First-principles data

When Ni/Si-terminated NiSi(010) with one Ni atom 1.6 Å below the surface replaced by Ge (b < a < c setting, Ge relaxes off-site) is calculated with BEEF-vdW on rescaled rev-vdW-DF2 geometries (remark: the same calculation in rev-vdW-DF2 missed its lab check on pure metals; metastable, as a structure with a displaced host atom lies lower), the energy to replace one nickel atom with germanium, using solid germanium and ferromagnetic solid nickel as reservoirs is 2.27 eV and the energy of segregation from the corresponding site 5.0 Å deep to this site (negative if favorable) is -0.82 eV.

When Pd in place of one N atom in the top plane of the TiN(100) surface (Pd relaxes off the site) is calculated with RPBE on rescaled rev-vdW-DF2 geometries (remark: the same calculation in rev-vdW-DF2 missed its lab check on pure metals), the substitutional energy of Pd in place of N (Pd from bulk Pd, N to NH3 gas − 3/2 H2) is 0.96 eV and the energy of segregation from the corresponding site 4.3 Å deep to this site (negative if favorable) is -4.49 eV.

We ran RPBE on rescaled rev-vdW-DF2 geometries on Mg in place of one Ti atom 3.8 Å below the Si/Ti-terminated Ti5Si3(0001) surface (remark: the same calculation in rev-vdW-DF2 missed its lab check on pure metals) and found that its reaction energy ΔE for host + Mg(s) → Mg-substituted host + Ti(s) is 1.61 eV.

When Sb_Ti in TiSi2(131) (C54 phase, Si/Ti termination, site depth 4.6 Å) (lattice parameters a < b < c) is calculated with BEEF-vdW on rescaled rev-vdW-DF2 geometries (remark: the same calculation in rev-vdW-DF2 missed its lab check on pure metals), the energy change on replacing one titanium atom with antimony drawn from gaseous SbH3 less 3/2 H2, the removed atom going to solid titanium is 3.37 eV.

When P-for-W substitution in amorphous Ru46W28N26 (sample mean, one value per site) is calculated with r2SCAN (remark: not checked against measurements; a learned potential made the glass; only 2 sites gave a value), the substitutional defect formation energy (bulk P and bulk W reservoirs) is 1.08 eV.

We ran r2SCAN on Y-for-Ti substitution in amorphous TiSi (sample mean, one value per site) (remark: not checked against measurements; a learned potential made the glass) and found that its substitutional defect formation energy (bulk Y and bulk Ti reservoirs) is 0.64 eV.

We ran PBEsol on r2SCAN geometries on Pt-for-W substitution in amorphous W50Si20N30 (sample mean, one value per site) (remark: not checked against measurements; a learned potential made the glass) and found that its substitutional defect formation energy (bulk Pt and bulk W reservoirs) is 0.59 eV.

When Ag in place of one Al atom 5.7 Å below the Al-terminated NiAl(100) surface is calculated with RPBE on rescaled rev-vdW-DF2 geometries (remark: the same calculation in rev-vdW-DF2 missed its lab check on pure metals; the clean slab may be magnetic), the reaction energy ΔE for host + Ag(s) → Ag-substituted host + Al(s) is 1.74 eV.

We ran RPBE on r2SCAN geometries on P on Ru's site in amorphous Ru50Ta50 (mean over sites) (remark: not checked against measurements; a learned potential made the glass; only 2 sites gave a value) and found that its substitutional defect formation energy (bulk P and bulk Ru reservoirs) is -0.94 eV.

We ran RPBE on rescaled rev-vdW-DF2 geometries on the Sc_Ir defect 2.3 Å beneath the Al/Ir-terminated (110) surface of IrAl (remark: the same calculation in rev-vdW-DF2 missed its lab check on pure metals) and found that its reaction energy ΔE for host + Sc(s) → Sc-substituted host + Ir(s) is 0.39 eV and its energy of segregation from the corresponding site 4.4 Å deep to this site (negative if favorable) is -0.96 eV.

We ran RPBE on rescaled rev-vdW-DF2 geometries on a substitutional Sc atom in the topmost atomic layer of the stepped Mo(321) surface (remark: the same calculation in rev-vdW-DF2 missed its lab check on pure metals) and found that its reaction energy ΔE for host + Sc(s) → Sc-substituted host + Mo(s) is -1.13 eV and its energy of segregation from the corresponding site 4.0 Å deep to this site (negative if favorable) is -1.11 eV.

When Ni substituting for one Si atom in the outermost layer of the Mo/Si-terminated tetragonal MoSi2(110) surface is calculated with RPBE on rescaled rev-vdW-DF2 geometries (remark: the same calculation in rev-vdW-DF2 missed its lab check on pure metals), the substitutional defect formation energy E_f (μ_Ni from ferromagnetic bulk Ni, μ_Si from bulk Si) is 0.11 eV and the energy of segregation from the corresponding site 4.5 Å deep to this site (negative if favorable) is -1.58 eV.

When the Nb_Rh defect 2.3 Å beneath the Al/Rh-terminated (110) surface of RhAl is calculated with RPBE on rescaled rev-vdW-DF2 geometries (remark: the same calculation in rev-vdW-DF2 missed its lab check on pure metals), the reaction energy ΔE for host + Nb(s) → Nb-substituted host + Rh(s) is 2.48 eV and the energy of segregation from the corresponding site 4.3 Å deep to this site (negative if favorable) is -0.61 eV.

We ran r2SCAN+rVV10 on rescaled rev-vdW-DF2 geometries on Ir-substituted Mo3Si(110) (Si-terminated, one Si → Ir, site depth 3.2 Å) (remark: the same calculation in rev-vdW-DF2 missed its lab check on pure metals) and found that its reaction energy ΔE for host + Ir(s) → Ir-substituted host + Si(s) is 1.14 eV.

We ran RPBE on rescaled rev-vdW-DF2 geometries on a single Sc_Ir defect on a site 4.6 Å under the stepped (211) surface of Ir (remark: the same calculation in rev-vdW-DF2 missed its lab check on pure metals) and found that its reaction energy ΔE for host + Sc(s) → Sc-substituted host + Ir(s) is -1.78 eV.

When Au-for-Ti substitution in amorphous TiB2 (sample mean, one value per site) is calculated with PBEsol on r2SCAN geometries (remark: not checked against measurements; a learned potential made the glass), the substitutional defect formation energy (bulk Au and bulk Ti reservoirs) is 3.05 eV.

When Nb on Ni's site in amorphous Ni55W45 (mean over sites) is calculated with PBEsol on r2SCAN geometries (remark: not checked against measurements; a learned potential made the glass), the substitutional defect formation energy (bulk Nb and bulk Ni reservoirs) is 0.53 eV.

When Ir in place of one Si atom 0.5 Å below the Si-terminated tetragonal WSi2(112) surface is calculated with BEEF-vdW on rescaled rev-vdW-DF2 geometries (remark: the same calculation in rev-vdW-DF2 missed its lab check on pure metals), the reaction energy ΔE for host + Ir(s) → Ir-substituted host + Si(s) is 0.00 eV and the energy of segregation from the corresponding site 4.4 Å deep to this site (negative if favorable) is -2.30 eV.

We ran rev-vdW-DF2 on H substituting for one Ti atom at a depth of 2.2 Å in Ti(0001) (including vacancy formation, with H sitting at the side of the vacancy) (remark: this method missed its lab check on pure metals; magnetic, but relaxed without spin; a whole plane shifted sideways, so it may depend on the slab's size; metastable, as a structure with a displaced host atom lies over 1 eV lower) and found that its E_f(H_Ti) with μ_H = ½ E(H2, g) and μ_Ti from bulk Ti is 1.17 eV and its energy of segregation from the corresponding site 4.5 Å deep to this site (negative if favorable) is -0.14 eV.

We ran RPBE on rescaled rev-vdW-DF2 geometries on Nb in place of one Rh atom 0.7 Å below the stepped Rh(211) surface (remark: the same calculation in rev-vdW-DF2 missed its lab check on pure metals) and found that its reaction energy ΔE for host + Nb(s) → Nb-substituted host + Rh(s) is -1.71 eV and its energy of segregation from the corresponding site 4.5 Å deep to this site (negative if favorable) is -0.06 eV.

When Pt on Nb's site in amorphous NbN (mean over sites) is calculated with r2SCAN (remark: not checked against measurements; a learned potential made the glass), the substitutional defect formation energy (bulk Pt and bulk Nb reservoirs) is 2.20 eV.

When Sb in place of one Co atom in the top plane of the Co/Si-terminated CoSi2(110) surface (Sb relaxes off the site) is calculated with rev-vdW-DF2 (remark: this method missed its lab check on pure metals), the substitution energy ΔE_sub (Sb source: SbH3 gas minus 3/2 H2, Co sink: bulk ferromagnetic Co) is -1.11 eV and the energy of segregation from the corresponding site 3.8 Å deep to this site (negative if favorable) is -3.52 eV.

When Zr-for-Ru substitution in amorphous Ru50Zr50 (sample mean, one value per site) is calculated with RPBE on r2SCAN geometries (remark: not checked against measurements; a learned potential made the glass), the substitutional defect formation energy (bulk Zr and bulk Ru reservoirs) is 0.80 eV.

We ran PBEsol on r2SCAN geometries on P-for-Ta substitution in amorphous Cu50Ta50 (sample mean, one value per site) (remark: not checked against measurements; a learned potential made the glass; only 2 sites gave a value) and found that its substitutional defect formation energy (bulk P and bulk Ta reservoirs) is -1.07 eV.

We ran BEEF-vdW on rescaled rev-vdW-DF2 geometries on Ru in place of one Al atom in the top plane of the Al/Ru-terminated RuAl(110) surface (remark: the same calculation in rev-vdW-DF2 missed its lab check on pure metals) and found that its reaction energy ΔE for host + Ru(s) → Ru-substituted host + Al(s) is 2.10 eV.

We ran r2SCAN+rVV10 on rescaled rev-vdW-DF2 geometries on W in place of one Si atom 3.4 Å below the Si/Ti-terminated TiSi(210) surface (axes b < c < a) (remark: the same calculation in rev-vdW-DF2 missed its lab check on pure metals) and found that its reaction energy ΔE for host + W(s) → W-substituted host + Si(s) is 3.34 eV and its energy of segregation from the corresponding site 5.0 Å deep to this site (negative if favorable) is -0.07 eV.

We ran RPBE on r2SCAN geometries on Li-for-Ta substitution in amorphous Ta39Al14N47 (sample mean, one value per site) (remark: not checked against measurements; a learned potential made the glass) and found that its substitutional defect formation energy (bulk Li and bulk Ta reservoirs) is 0.14 eV.

We ran r2SCAN+rVV10 on rescaled rev-vdW-DF2 geometries on one Pd dopant at a first-layer Al lattice site of the Al(111) slab (remark: the same calculation in rev-vdW-DF2 missed its lab check on pure metals) and found that its reaction energy ΔE for host + Pd(s) → Pd-substituted host + Al(s) is -1.49 eV and its energy of segregation from the corresponding site 4.7 Å deep to this site (negative if favorable) is -0.06 eV.

When a single Ga-for-Ta substitution 3.7 Å deep in the N-terminated ε-TaN(10-11) slab is calculated with RPBE on rescaled rev-vdW-DF2 geometries (remark: the same calculation in rev-vdW-DF2 missed its lab check on pure metals), the energy change on replacing one tantalum atom with gallium drawn from gaseous GaH3 less 3/2 H2, the removed atom going to solid tantalum is 3.01 eV.

We ran BEEF-vdW on rescaled rev-vdW-DF2 geometries on Ag substituting for one Ru atom at a depth of 2.3 Å in Ru(10-11) (remark: the same calculation in rev-vdW-DF2 missed its lab check on pure metals) and found that its reaction energy ΔE for host + Ag(s) → Ag-substituted host + Ru(s) is 2.23 eV and its energy of segregation from the corresponding site 4.4 Å deep to this site (negative if favorable) is 0.37 eV.

We ran RPBE on rescaled rev-vdW-DF2 geometries on substitutional Sc at a lattice site 4.0 Å below the ferromagnetic Ni(111) surface (remark: the same calculation in rev-vdW-DF2 missed its lab check on pure metals) and found that its energy to replace one nickel atom with scandium, using solid scandium and ferromagnetic solid nickel as reservoirs is -0.85 eV.

When one Nb dopant at a first-layer Cu lattice site of the Cu(111) slab is calculated with BEEF-vdW on rescaled rev-vdW-DF2 geometries (remark: the same calculation in rev-vdW-DF2 missed its lab check on pure metals), the reaction energy ΔE for host + Nb(s) → Nb-substituted host + Cu(s) is 1.70 eV and the energy of segregation from the corresponding site 4.1 Å deep to this site (negative if favorable) is 0.45 eV.